We ran HSE06 on Zn replacing Ga (Zn(Ga)) (next to 1 In, 1 S and 2 Se) in a sheet of In₃GaSe₃S (1/4 substitution) and found that its E_vac − E_CBM is 5.32 eV. We ran r2SCAN on the (010) surface of Pb6Se5Te (space group C2/m) (13.1 Å film) and found that its E_vac − E_CBM is 3.54 eV. When a freestanding sheet of YClBr₂ (space group #12) (1 layer thick) is calculated with HISS, the E_vac − E_CBM is 2.92 eV. When a (100) slab of orthorhombic inverse perovskite Sr₃SiO (d_slab = 14.1 Å) is calculated with HSE06, the E_vac − E_CBM is 1.49 eV. We ran PBEsol on the (100) surface of Cd2OSe (space group Cmc21) (3.7 Å film) and found that its E_vac − E_CBM is 4.10 eV. When a (100)-oriented film of Sr₂ZnPAs (≈14-Å-thick layer with the outermost P substituted by N, indices in the ordered crystal's lattice basis) is calculated with PBEsol, the E_vac − E_CBM is 2.24 eV. When Cl replacing Br (Cl(Br)) in a sheet of ZrS₂Br₂ (Cl doping level: 25%) is calculated with r2SCAN+D3(BJ) (remark: doubtful: the result may have an error that comes from the set-up or the analysis), the E_vac − E_CBM is 4.56 eV. When a freestanding sheet of InAlS₂Se (space group #36) (N = 2 layers) is calculated with r2SCAN+D3(BJ), the E_vac − E_CBM is 4.53 eV. We ran PBEsol on a (112̄0) slab of MgCd₃S₃Se (space group #156) (d_slab = 6.2 Å) and found that its E_vac − E_CBM is 3.88 eV. When a (100) slab of CrGeO₄ (space group #109) (d_slab = 9.3 Å) is calculated with HSE03 (remark: doubtful), the E_vac − E_CBM is 6.50 eV. We ran HSE06 on the (100) surface of BaZrWN4 (space group P21/m) (10.9 Å film) and found that its E_vac − E_CBM is 2.90 eV. When a freestanding sheet of ordered NiSe₀.₅S₁.₅ is calculated with r2SCAN, the E_vac − E_CBM is 5.24 eV. When a (112̄0) slab of GaAl₂As₃ (space group #156) (d_slab = 4.0 Å) is calculated with PBEsol+D3, the E_vac − E_CBM is 3.58 eV. We ran HSE06 on a (010) slab of CuCdAlS₃ (space group #8) (d_slab = 3.8 Å) and found that its E_vac − E_CBM is 3.19 eV. When a (001) slab of SrZnCl₄ (space group #88) (d_slab = 7.1 Å) is calculated with SG4, the E_vac − E_CBM is 2.93 eV. We ran HSE06 on a (112̄0) slab of Cd₃Hg₂STe₄ (space group #160) (d_slab = 4.5 Å) and found that its E_vac − E_CBM is 3.34 eV. We ran HSE06 on the (100) surface of Cd2HgSSe2 (space group Cmc21) (12.8 Å film) and found that its E_vac − E_CBM is 4.36 eV. When a (010) slab of Ag₂ZnIn₂S₅ (space group #8) (d_slab = 6.0 Å) is calculated with optPBE-vdW, the E_vac − E_CBM is 5.07 eV. We ran HSE06 on a neutral S-site vacancy (V(S)) (6-fold site) in a sheet of Sb₂STe₂ (40-atom supercell) (remark: doubtful: the cells may differ in a second way, such as a distortion that only some of them made, so their differences needn't come from the stated change) and found that its E_vac − E_CBM is 4.31 eV. We ran BLYP+D3 on a (010) slab of InAl₄As₃Sb₂ (space group #8) (d_slab = 8.4 Å) and found that its E_vac − E_CBM is 3.53 eV. We ran PBEsol on a (010) slab of sodium nickelate (space group #14) (d_slab = 6.0 Å) and found that its E_vac − E_CBM is 3.62 eV. When a (001) slab of thallium(I) astatide (space group #225) (d_slab = 10.5 Å) is calculated with PBEsol+SOC, the E_vac − E_CBM is 3.63 eV. When a (100) slab of wurtzite-derived Mg₂SbN₃ (space group #36) (d_slab = 15.4 Å) is calculated with vdW-DF3-opt2, the E_vac − E_CBM is 3.60 eV. When a sheet of 2H-WTe2 (space group P63/mmc) (2 layers) is calculated with r2SCAN+rVV10, the E_vac − E_CBM is 3.73 eV. We ran PBEsol on a (010) slab of Li₅NBr₂ (space group #71) (d_slab = 12.0 Å) and found that its E_vac − E_CBM is 1.84 eV. We ran LDA on a (100) slab of ferruccite (sodium fluoborate) (space group #63) (d_slab = 6.8 Å) and found that its E_vac − E_CBM is 1.90 eV. When a (100) slab of Ag₂GeS₂Te (space group #44) (d_slab = 6.2 Å) is calculated with SG4, the E_vac − E_CBM is 4.26 eV. We ran HSE06@PBE on a freestanding sheet of Ge₂Sb₂Se₅ (space group #164) (1 layer thick) and found that its E_vac − E_CBM is 4.51 eV. When a sheet of Sb4S2SeTe3 (space group Cm) (2 layers) is calculated with rVV10 (remark: doubtful), the E_vac − E_CBM is 5.91 eV. We ran HLE16 on the (101) surface of scheelite SrWO4 (space group I41/a) (14.8 Å film) and found that its E_vac − E_CBM is 2.98 eV. When a (010) slab of Hg₃S₂Te (space group #9) (d_slab = 13.0 Å) is calculated with MS-PBEl, the E_vac − E_CBM is 4.70 eV. We ran HSE06 on a (010) slab of YWN₃ (space group #26) (d_slab = 17.7 Å) and found that its E_vac − E_CBM is 3.17 eV.